Crystal & System & Theory & Remark & Result \\
\hline
dissociation of RhOF₂ into RhOF and F in the gas phase & - & r2SCAN-D4//ωB97X-D3(BJ) & not checked against measurements & bond dissociation energy at 0 K 3.88 eV \\
perovskite BaTiO₃ with 1 Sc and 1 Ta both substituting for Ti per 8 formula units & lowest-energy configuration found, relaxed to zero stress, space group Cm & HSE06 on r2SCAN+rVV10 geometries & not checked against measurements & theoretical band gap 3.56 eV \\
gaseous Zr(CH2tBu)Cl3 & name: trichloro(neopentyl)zirconium & ωB97X-D3(BJ) & - & zero-point energy 4.156 eV \\
amorphous Al₂O₃ with 7.2 OH/nm² & reaction AcOH → OAc* + H* (by O-H scission; AcOH = acetic acid), 1.11 nm² supercell & HSE06-D3(BJ)//r2SCAN+rVV10 & r2SCAN+rVV10 missed its lab check on barriers; includes a surface proton's move; one patch of a glass that a learned potential made; the slab has a lower form & activation barrier (from the adsorbed state) 0.39 eV \\
acetone adsorbed on bare RuO2(110) & molecular adsorption, coverage 0.85 nm⁻² & rev-vdW-DF2 & - & shortest bond from adsorbate O to surface Ru 2.10 Å \\
β-Si3N4(0001) with 6.0 OH and 6.0 NH per nm² & reaction O-H* + Hf(MeCp)2Me(OMe) → O-Hf(MeCp)2Me* + MeOH (Hf(MeCp)2Me(OMe) = methoxo(methyl)bis(methylcyclopentadienyl)hafnium), 1.50 nm² cell, gas at 10 Pa & transition-state theory on r2SCAN+rVV10 & this method missed its lab check on sticking probabilities; the slab has a lower form & log10 of the net rate per site in s⁻¹, ignoring competing reactions (150 °C) -1.9; log10 of the net rate per site in s⁻¹, ignoring competing reactions (250 °C) -2.5; log10 of the net rate per site in s⁻¹, ignoring competing reactions (350 °C) -2.8; log10 of the net rate per site in s⁻¹, ignoring competing reactions (450 °C) -3.1 \\
Ni-rich antiphase boundary on (1 1 1) with displacement vector 1/2[1 0 0] in fluorite NiSi2 & - & r2SCAN + Landauer transport & this method missed its lab check on pure metals' clean boundaries & specific resistance 0.494 fΩ m²; mean electron reflection probability 22.1 %; Landauer conductance per area 0.4470 ×10¹⁵ S/m² \\
clean Cu(111) & surface Cu atom (bonded to 9 Cu, and to Sn of the adsorbate; 0.1 Å below the adsorbate-free surface's top heavy atom) beside reacted SnBr4 (split into Br2Sn (on Cu) and 2 × Br (on Cu)), surface coverage 1.14 nm⁻² & r2SCAN ΔSCF on r2SCAN+rVV10 geometries & its lab check passed, but had no case like this; other products may be lower & core-level Cu 2p3/2 binding energy (from the Fermi level, calibrated to one measured line) 933.02 eV; core-level Cu 2p3/2 binding-energy shift (relative to the substrate's own line) 0.21 eV; initial-state part of the Cu 2p3/2 shift (relative to the substrate's own line) 0.23 eV; final-state (screening) part of the Cu 2p3/2 shift (relative to the substrate's own line) -0.02 eV \\
the aqueous cleavage of the Ge-Ge bond of Ge(GeH3)2(OH)-GeH3 (a cluster model of germanium) by HF & 3 further explicit waters, etchant at 1 mol/L, direct path with no adduct & ωB97M-V/SMD//B3LYP-D4 & this method missed its lab check; ωB97M-V's barriers for Ge and SiGe are far above those from measured etch rates & gas-phase electronic part of the Gibbs energy barrier at 25 °C 116.6 kJ/mol; continuum solvation part of the Gibbs energy barrier at 25 °C -36.3 kJ/mol; zero-point part of the Gibbs energy barrier at 25 °C 3.3 kJ/mol; thermal enthalpy part of the Gibbs energy barrier at 25 °C -0.1 kJ/mol; entropic (-TΔS) part of the Gibbs energy barrier at 25 °C 52.2 kJ/mol \\
the gas-phase silylation MoO2F2 + SiH4 → MoO2(SiH3)F + HF & - & transition-state theory with Eckart tunneling on r2SCAN-D4//ωB97X-D3(BJ) & not checked against measurements & log10 of the rate constant in cm³ molecule⁻¹ s⁻¹ (100 °C, high-pressure limit) -34.3; log10 of the rate constant in cm³ molecule⁻¹ s⁻¹ (200 °C, high-pressure limit) -29.7; log10 of the rate constant in cm³ molecule⁻¹ s⁻¹ (300 °C, high-pressure limit) -26.7; log10 of the rate constant in cm³ molecule⁻¹ s⁻¹ (400 °C, high-pressure limit) -24.5 \\
gas-phase dissociative ionization e⁻ + AlMe(acac) → AlMe + acac⁺ (rearranged) + 2 e⁻ & acac: acetylacetonato & B2GP-PLYP-D3(BJ)//ωB97X-D3(BJ) & not checked against measurements & thermochemical threshold energy at 0 K 12.49 eV \\
asymmetric Σ17 (1 -5 5)/(-7 -1 1) boundary between fluorite CoSi₂ grains misoriented by 61.9° with oxygen in interstitial boundary sites & MLIP stability rank 41/77 (rank 1 most stable), solute coverage 0.99 atoms/nm² & RPBE & not checked against measurements; may depend on the cell's size & segregation energy from its most stable site in bulk CoSi2 (negative if bound) 0.16 eV \\
Ta substituting for one Nb atom at a depth of 1.2 Å in Si-terminated NbSi₂(10-12) & - & BEEF-vdW on rescaled rev-vdW-DF2 geometries & the same calculation in rev-vdW-DF2 missed its lab check on pure metals & substitution energy (Ta taken from solid Ta, Nb returned to solid Nb) 0.25 eV; segregation energy (from the like site 4.1 Å deep, negative if this site is favored) 0.04 eV \\
Si & Au_Si-Hᵢ pair, charge +1, spin 1/2, about C1 symmetry, nucleus: H with 1 Si at 1.65 Å and 1 Au at 1.73 Å, part of the defect, 2.83 Å from the atom with the most spin & HSE & - & principal ¹H hyperfine value (smallest in size) -11.2 MHz; principal ¹H hyperfine value (middle in size) -17.2 MHz; principal ¹H hyperfine value (largest in size) -21.0 MHz \\
gaseous BMe(iPr) & name: isopropyl(methyl)boron & ωB97M-V//ωB97X-D3(BJ) & not checked against measurements & adiabatic ionization energy 5.71 eV \\
sinoite (Si₂N₂O) & Al_Si defect, charge 0, spin 1/2, about C1 symmetry, nucleus: Al with 1 O at 1.69 Å and 3 N at 1.80 to 1.93 Å, part of the defect, 1.93 Å from the atom with the most spin & HSE & - & quadrupole coupling eQVzz/h of ²⁷Al 13.3 MHz; field-gradient asymmetry η 0.15; net spin on the atom (in its Voronoi cell) -0.005 electrons; net s spin on the atom (in its PAW sphere) -0.002 electrons; net p spin on the atom (in its PAW sphere) -0.005 electrons \\